## β-Si3N4 (P63/m), interstitial H, charge +1, no free-carrier scattering, 1e20 defects/cm³
r²SCAN + T-matrix and Boltzmann transport results
remark: this method missed its lab check on dopants that give free carriers; the defect's scattering is probably a little low; this method makes the pure crystal's conductivity far too high
mean phonon-defect scattering rate (2 THz): 0.070 ns⁻¹
mean phonon-defect scattering rate (3 THz): 0.44 ns⁻¹
mean phonon-defect scattering rate (4 THz): 1.4 ns⁻¹
mean phonon-defect scattering rate (6 THz): 9.4 ns⁻¹
mean phonon-defect scattering rate (8 THz): 15 ns⁻¹
mean phonon-defect scattering rate (12 THz): 36 ns⁻¹

## NH$_{3}$(ad) → NH$_{2}$(ad) + H(ad) on EtCp/Ir(111) (EtCp precoverage 1.9 × 10¹⁴ cm⁻²), cell cross-section 1.61 nm^2
rev-vdW-DF2 results
N-H distance in the transition state (breaking bond): 1.62 Å
magnitude of the transition state's imaginary frequency (rigid slab): 727 cm-1
net Bader charge on the adsorbate in the transition state: -0.16 e
zero-point correction to the forward barrier: -0.22 eV

## elementary step SiBrI$_{2}$* + * → SiI$_{2}$* + Br* on tetragonal MoSi$_{2}$(112) with Si termination
RPBE//rev-vdW-DF2 results
remark: not checked against measurements; a pose with a barely broken bond is lower
reaction energy (each species adsorbed separately): -0.34 eV

## amorphous In-Ga-Zn oxide (In:Ga:Zn = 1:2:1), O atom (bonded to 2 Ga and 1 Zn at 1.82 to 2.07 Å), defect-free, quenched sample 1
LAK on r²SCAN geometries results
remark: such values missed their lab check; a learned potential made the glass
quadrupole coupling C_Q of ¹⁷O: 5.21 MHz

## free-standing Hf$_{0.5}$Zr$_{0.5}$O$_{2}$ slab (parent phase: antipolar orthorhombic Pbca, orientation: (001), cation layers: 6), indexed using lattice parameters 10.0, 5.2 and 5.1 Å, alternating planes of hafnium and zirconium, uptake of 5 H$_{2}$O per 53 Å² cell on each face
r²SCAN+rVV10 results
remark: not checked against measurements
energy relative to the bulk monoclinic (P21/c) phase and free H2O at 0 K: -81.5 meV per cation
energy of the crystal that it was cut from relative to the bulk monoclinic (P21/c) phase: 22.0 meV per cation

## surface reaction Al(CH$_{3}$)$_{3}$(a) → Al(CH$_{3}$)$_{2}$(a) + CH$_{3}$(a) over Al-terminated TiAl(110) (γ phase)
optB88-vdW//rev-vdW-DF2 results
remark: this method puts whole depositions too far uphill
reaction energy (each species adsorbed separately): 0.07 eV

## clean Mo(110), C atom (in C8H10O2Ru; bonded to 3 C and Ru; one of 2 alike) of the adsorbed product of the step Ru(dmbd)(CO)3 → Ru(dmbd)(CO)2* + CO* (dmbd = 2,3-dimethylbutadiene), surface coverage 0.89 nm⁻²
PBEsol ΔSCF on r²SCAN+rVV10 geometries results
remark: not checked against measurements; the product may have lower forms; a charge-transfer final state, so the main line may lie higher
core-level C 1s binding-energy shift (relative to C bonded to 3 C and Ru in gaseous Ru(dmbd)(CO)3, after adding the adsorbate-free surface's work function): -1.63 eV

## gaseous AuCl2, name: gold dichloride
binary-encounter-Bethe (BEB) theory on Hartree-Fock orbitals with an ωB97M-V threshold results
remark: not checked against measurements; Hartree-Fock's electronic state may differ from DFT's
electron-impact ionization rate coefficient (Maxwellian electrons, kT = 2 eV): 1.6e-16 m³/s
electron-impact ionization rate coefficient (Maxwellian electrons, kT = 3 eV): 1.6e-15 m³/s
electron-impact ionization rate coefficient (Maxwellian electrons, kT = 5 eV): 1.2e-14 m³/s
electron-impact ionization rate coefficient (Maxwellian electrons, kT = 10 eV): 7e-14 m³/s